DFT results

formula  symmetry  system  method  remark  electron affinity E_ea calculated with a semilocal XC functional [eV]  semi-local DFT ionization potential (IP) [eV]
HfZrO4  P21/c  (11-1) surface  r²SCAN+rVV10  -  3.44  7.72
(010)-oriented Te2SO7 surface  Pmn21, orthorhombic  -  r²SCAN+rVV10  -  4.36  8.50
(10-10)-oriented hexagonal InGaO3 surface  -  -  r²SCAN+rVV10  -  4.28  6.63
(100)-oriented NaTbSe2 surface  I41/amd, tetragonal  -  r²SCAN+rVV10  4f levels left out  3.15  5.13
(001)-oriented Tl2ZrTe3 surface  P21/m, monoclinic  -  r²SCAN+rVV10  -  3.61  3.73
K3BiO4  P-1  (01-1) surface  r²SCAN+rVV10  about 0.6 eV more on a face of like energy  2.30  4.12
(100)-oriented Sc2SiO5 surface  C2/c, monoclinic  -  r2SCAN  about 0.4 eV more on a face of like energy  1.82  6.92
(10-14)-oriented Na8Si7O18 surface  R-3m, rhombohedral  -  r²SCAN+rVV10  a learned potential puts a cut that couldn't be used 1.67 J/m² lower  1.03  6.38